Calculations on a neutral Ni-on-Cu antisite (site 2 of 2) in Sc4NiCu3 (space group P4/mmm) (32-atom cell, from the pure elements) with PET-OMat-S (machine-learned potential) yield a defect formation energy of -0.44 eV. With DFT (LDA), we obtain for the neutral Se_S defect (site 2 of 6) in monoclinic Mo₃VS₆Se₂ (space group Pm) (24-atom cell, chemical potentials of the pure elements) (remark: doubtful: it includes the strain energy of another functional's geometry) a defect formation energy of 0.61 eV. Calculations on the neutral Hf_In defect in hexagonal Hf₆PtIn₂ (space group P-62m) (27-atom cell, chemical potentials of the pure elements) with optB88-vdW (remark: doubtful: it includes the strain energy of another functional's geometry) yield a defect formation energy of 0.41 eV. With hybrid DFT (HSE06), we obtain for the neutral V_Se defect (site 5 of 7) in trigonal Cd₇HgSe₇Te (space group P3m1) (48-atom cell, chemical potentials of the pure elements) (remark: doubtful: it includes the strain energy of another functional's geometry) a defect formation energy of 3.27 eV. Calculations on the neutral Rh_La defect in rhombohedral La₂Rh₃Al (space group R-3m) (24-atom cell, chemical potentials of the pure elements) with optB88-vdW (remark: doubtful: it includes the strain energy of another functional's geometry) yield a defect formation energy of 1.36 eV. With MACE-MPA-0 (machine-learned potential), we obtain for the neutral V_Pt defect in tetragonal Mo₅Pt₄ (space group I4/mmm) (molybdenum-rich, 27 atoms/cell) a defect formation energy of 2.27 eV. With r2SCAN+rVV10, we obtain for the neutral V_Zr defect (next to 4 P) in monoclinic Zr₄GeP₂ (space group P2₁/m) (28-atom cell, chemical potentials of the pure elements) a defect formation energy of 3.36 eV. Calculations on the neutral V_Ge defect (6-fold site) in rhombohedral PdNi₂Ge₄ (space group R-3m) (28-atom cell, chemical potentials of the pure elements) with rev-vdW-DF2 (remark: doubtful: it includes the strain energy of another functional's geometry) yield a defect formation energy of 1.80 eV. With DFT (PBEsol), we obtain for the neutral Pᵢ defect in tetragonal SrRh₂P₂ (space group I4/mmm) (25-atom cell, chemical potentials of the pure elements) a defect formation energy of 1.46 eV. With rVV10, we obtain for the neutral V_As defect in trigonal As (space group P-3m1) (36-atom cell, chemical potentials of the pure elements) a defect formation energy of 1.60 eV. Calculations on the neutral V_Sr defect in tetragonal Sr₂CaAu₄Ga₃ (space group P-4m2) (30-atom cell, chemical potentials of the pure elements) with r2SCAN+SOC (remark: doubtful: it includes the strain energy of another functional's geometry) yield a defect formation energy of 2.79 eV. With hybrid DFT (HSE06), we obtain for a neutral N interstitial in PtNi6Ge (space group P-6m2) (24-atom cell, from the pure elements) (remark: doubtful: it includes the strain energy of another functional's geometry) a defect formation energy of 0.89 eV. Calculations on a neutral Pd-on-Si antisite in Pd2Si (space group P4/nmm) (24-atom cell, Si-rich) with DFT (r2SCAN) yield a defect formation energy of 3.50 eV. With DFT (r2SCAN), we obtain for a neutral Pd vacancy in Li2PdSb (space group F-43m) (32-atom cell, from the pure elements) a defect formation energy of 1.39 eV. Calculations on the neutral Cᵢ defect in tetragonal TaRu₂Pt (space group P4/mmm) (32-atom cell, chemical potentials of the pure elements) with DFT (r2SCAN) yield a defect formation energy of 0.12 eV. Calculations on the neutral Vac_C defect (site 1 of 5) in rhombohedral Ti₃VWC₅ (space group R3m) (40-atom cell, chemical potentials of the pure elements) with DFT (r2SCAN) yield a defect formation energy of 0.26 eV. Calculations on the neutral Y_Ba defect in orthorhombic BaYAgSSe₂ (space group Cmcm) (36-atom cell, chemical potentials of the pure elements) with optPBE-vdW (remark: doubtful: it includes the strain energy of another functional's geometry) yield a defect formation energy of 2.10 eV. With hybrid DFT (HSE06), we obtain for a neutral Hf vacancy (next to 2 C and 4 N) in Hf3ZrC2N2 (space group C2/m) (32-atom cell, from the pure elements) (remark: doubtful: it includes the strain energy of another functional's geometry) a defect formation energy of 4.56 eV. Calculations on the neutral Ge_Te defect (site 10 of 10) in monoclinic Ge₄Bi₃InTe₁₀ (space group Pm) (36-atom cell, chemical potentials of the pure elements) with OFR2 (remark: doubtful: it includes the strain energy of another functional's geometry) yield a defect formation energy of 1.33 eV. Calculations on the neutral Ge_Mg defect (next to 8 Au and 6 Mg) in tetragonal Mg₄Au₃Ge (space group P4/mmm) (32-atom cell, chemical potentials of the pure elements) with DFT (PBEsol) yield a defect formation energy of 1.37 eV. With hybrid DFT (HSE06), we obtain for the neutral V_Ag defect (next to 3 S and 1 Se) in monoclinic Ag₂TeS₂Se (space group Cc) (48-atom cell, chemical potentials of the pure elements) (remark: doubtful: it includes the strain energy of another functional's geometry) a defect formation energy of 1.62 eV. With r2SCAN+SOC, we obtain for the neutral Nb_Ta defect in trigonal TaNb₂W₃C₃ (space group P3m1) (36-atom cell, chemical potentials of the pure elements) a defect formation energy of 0.13 eV. With DFT (LDA), we obtain for the neutral As_In defect (next to 1 As and 3 P) in monoclinic In₂GaP₂As (space group Cm) (36-atom cell, chemical potentials of the pure elements) (remark: doubtful: it includes the strain energy of another functional's geometry) a defect formation energy of 1.87 eV. With revTPSS, we obtain for the neutral Teᵢ defect in cubic PtTe₂ (space group Pa-3) (platinum-rich, 24 atoms/cell) (remark: doubtful: it includes the strain energy of another functional's geometry) a defect formation energy of 3.47 eV.